Simulation summary

We ran MS2 on MnCo2(0001) surface (space group P-3m1, #164) (6.0 Å thick layer) (remark: doubtful: it includes the strain energy of another functional's geometry) and found that its E_surf is 2.58 J/m².
When the (111) surface of vacancy-ordered double perovskite Cs2SnCl6 (space group Fm-3m) (18.6 Å film) is calculated with r2SCAN, the E_surf is 0.08 J/m².
When MnP-type ZrTe(1 0 0) surface (14.8 Å thick layer) is calculated with optB88-vdW (remark: doubtful: it includes the strain energy of another functional's geometry), the E_surf is 1.43 J/m².
We ran r2SCAN on the (11-20) surface of alpha-NaAlO2 (space group R-3m) (8.6 Å film) and found that its E_surf is 1.61 J/m².